Calculated properties

trigonal GaInAsSb [P3m1] was studied in HSEsol, where its computed E_g (direct) equals 0.364 eV.